First-principles data

Cu4InGa (F-43m)
functional: DFT (r2SCAN)
interband ε_2 at 0.5 eV: 67
interband ε_2 at 0.75 eV: 63
interband ε_2 at 1 eV: 69
interband ε_2 at 1.25 eV: 67
interband ε_2 at 1.5 eV: 27
interband ε_2 at 2 eV: 16

BiTeI (P63mc)
functional: hybrid DFT (HSE06)
calculated E_gap: 1.71 eV
experiment: BiTeI (P3m1): optical gap = 0.46 eV (E parallel to c, possibly direct transition)

BaSi2O5 (Pnma)
functional: DFT (r2SCAN)
hole effective mass along the c axis: 5.9 m₀
hole effective mass along the b axis: 9.0 m₀
effective hole mass parallel to a: 9.4 m₀

MgCrVS4 (Imma)
functional: hybrid DFT (HSE06)
calculated E_gap: 1.74 eV

Ca2Ni2Si (Immm)
functional: DFT (r2SCAN)
Ni quadrupolar coupling constant C_Q (absolute value): 17.7 MHz
highest nuclear quadrupole resonance frequency of nickel: 8.97 MHz
electric field gradient V_zz at Si: 3.54 ×10²¹ V/m²
EFG asymmetry parameter η at the Si site: 0.49

Ca3OsN3 (P63/m)
functional: DFT (r2SCAN)
mean Bader effective charge Q_B of Ca: 1.41 e
mean Bader effective charge Q_B of Os: 0.62 e
mean Bader effective charge Q_B of N: -1.60 e

Bi3GaS6 (Cmc21)
functional: r²SCAN+rVV10
electron density-of-states effective mass: 0.74 m₀
N_C (300 K): 1.6e+19 per cm³
E_CB2 − E_CB1: 0.00 eV
hole eff. mass: 1.8 m₀
valence band DOS mass: 5.5 m₀
effective valence band density of states (300 K): 3.3e+20 per cm³

Ca2NbMoO6 (P21/c)
functional: r²SCAN+U
mean atomic spin moment of molybdenum including its induced spin density: 3 μB

Pr3Cu3Sb4 (I-43d)
functional: r²SCAN shifted to the HSE06 gap
direct absorption coefficient at 589 nm: 63 per μm
photovoltaic efficiency limit of a 0.5 μm film from direct optical transitions: 10.8 %

C12H10I3N2Sb (P-1)
functional: r²SCAN+rVV10
Pugh's ratio B/G: 2.22
longitudinal acoustic velocity: 3.05 km s⁻¹
shear wave velocity: 1.62 km s⁻¹
average elastic wave velocity v_m: 1.81 km s⁻¹
θ_D: 220 K
minimum lattice thermal conductivity: 0.58 W/(m·K)

CaNi2SiAs (I4mm)
functional: DFT (r2SCAN)
As quadrupolar coupling constant C_Q (absolute value): 75.1 MHz
highest nuclear quadrupole resonance frequency of arsenic: 37.5 MHz

LaYCo4B4 (P4/mmm)
functional: DFT (r2SCAN)
elastic shear modulus: 98.3 GPa
elastic modulus: 241 GPa
Poisson's ratio (μ): 0.23
density: 6.75 g/cc
bulk modulus B: 143 GPa
elastic anisotropy (universal index): 0.43

LaZnGa2 (Cmcm)
functional: DFT (r2SCAN)
ΔE_f: -0.54 eV atom⁻¹

Ti3BBi (P63/mmc)
functional: DFT (r2SCAN)
volume-normalised absorption cross-section of a small spherical particle in water over 400–700 nm: 14 μm²/μm³
volume-normalised absorption cross-section of a small spherical particle in water over 700–1350 nm: 5.7 μm²/μm³

Nb3S4 (C2/m)
functional: hybrid DFT (HSE06)
calculated E_gap: 0.06 eV
experiment: Nb3S4 (P63/m): band gap = 0 eV (a metal, no gap)

La4IrPTe2 (P2/m)
functional: r²SCAN+rVV10
density: 7.02 g/cc

C9H10Cl2CuN2 (P-1)
functional: r²SCAN+rVV10
hole effective mass m_h* at 9° from [010]: 19 m₀
hole eff. mass (26° from [10−1]): 35 m₀

Ba2YSe3 (C2/m)
functional: r²SCAN+rVV10
plasma frequency ω_p: 3.17 eV
r.m.s. Fermi speed: 6.24 ×10⁵ m/s
product of electrical resistivity ρ and carrier mean free path λ: 31.0 ×10⁻¹⁶ Ω m²
plasma frequency along the direction where it is lowest: 3.01 eV
largest principal plasma frequency: 3.26 eV
figure of merit ρλ along the optimal transport axis: 29.5 ×10⁻¹⁶ Ω m²

PdTiSe2 (P21/c)
functional: r²SCAN+rVV10
Pd 4d partial density of states at the Fermi level per eV per Pd atom: 0.026
Ti 3d partial density of states at the Fermi level per eV per Ti atom: 0.11
Se 4p partial density of states at the Fermi level per eV per Se atom: 0.015

RuH2Cl6 (C2/c)
functional: hybrid DFT (HSE06)
calculated E_gap: 1.48 eV

Ca4AuAl (P21/m)
functional: DFT (r2SCAN)
unscreened Drude plasma energy: 2.35 eV
minimum unscreened plasma energy over polarizations: 2.03 eV
lowest volume plasmon energy E_p: 10.46 eV
plasmonic quality factor −ε_1/ε_2 at 633 nm: 0.77
percentage of solar radiation absorbed by an opaque slab: 36 %
visible light transmission (VLT) through a 10 nm film: 40 %

Ti5TaZn4 (P4/mmm)
functional: DFT (r2SCAN)
average volume per atom: 15.9 Å³ per atom

Y2ScZr (P4mm)
functional: DFT (r2SCAN)
mean Bader effective charge Q_B of Y: 0.32 e
mean Bader effective charge Q_B of Sc: 0.64 e
mean Bader effective charge Q_B of Zr: -1.28 e

C16H8F3I3N2 (Pc)
functional: r²SCAN+rVV10
mean Bader effective charge Q_B of C: 0.21 e
mean Bader effective charge Q_B of H: 0.08 e
mean Bader effective charge Q_B of N: -1.31 e
mean Bader effective charge Q_B of I: 0.26 e
mean Bader effective charge Q_B of F: -0.70 e

Ni3Cu (P4/mmm)
functional: DFT (r2SCAN)
DOS at E_F: 0.78 per eV per atom

KLaNb6Cl18 (R3)
functional: r²SCAN+rVV10
mean atoms-in-molecules (AIM) basin volume for K: 22.5 Å3
mean atoms-in-molecules (AIM) basin volume for La: 20.8 Å3
mean atoms-in-molecules (AIM) basin volume for Nb: 13.7 Å3
mean atoms-in-molecules (AIM) basin volume for Cl: 27.7 Å3

Zr2Te (Pnma)
functional: DFT (r2SCAN)
elastic shear modulus: 52.9 GPa
elastic modulus: 137 GPa
Poisson's ratio (μ): 0.29
density: 7.45 g/cc
bulk modulus B: 111 GPa
elastic anisotropy (universal index): 0.34

Mn2HfTe4 (C2/m)
functional: r²SCAN+rVV10
size of the spin moment per manganese atom with spin-orbit interaction included: 4.29 μB

Ag3CuSe3 (C2/m)
functional: hybrid DFT (HSE06)
calculated E_gap: 0.00 eV

BaNb2N4 (Cc)
functional: hybrid DFT (HSE06)
calculated minimum direct band gap: 3.28 eV
calculated band gap in the presence of spin-orbit coupling: 3.16 eV

KFeSe2 (C2/c)
functional: r²SCAN+rVV10
elastic constant C44: 5.4 GPa
elastic constant C55: 15.2 GPa
elastic constant C66: 11.5 GPa
elastic constant C15: -4.2 GPa
elastic constant C25: -2.6 GPa
elastic constant C35: -4.2 GPa

K3BaCu7S6 (C2/m)
functional: DFT (r2SCAN)
elastic constant C44: 23.0 GPa
elastic constant C55: 24.3 GPa
elastic constant C66: 21.0 GPa
elastic constant C15: -5.7 GPa
elastic constant C25: 7.7 GPa
elastic constant C35: 1.3 GPa